First-principles data

SevenNet-0 (machine-learned potential) run on Sr2ZnH6 (strontium zinc hydride) [P-3m1] finished: modulus of rigidity (Hill average) = 23.18 GPa, Young's modulus (Voigt–Reuss–Hill average) = 57.69 GPa, single-crystal elastic constant C11 = 80.35 GPa, single-crystal elastic constant C12 = 23.17 GPa, single-crystal elastic constant C13 = 18.86 GPa, single-crystal elastic constant C33 = 60.19 GPa
GGA-PBEsol run on Hf2Ti4NiSb (hafnium titanium nickel antimonide) [Pm], biaxially strained by -1.6% in the (100) plane finished: density of states within about 0.2 eV of the Fermi energy = 0.910 states/eV per atom, E(ε) − E(0) = 7.113 meV/atom, average in-plane stress (σxx + σyy)/2 (tensile > 0) = -4.372 GPa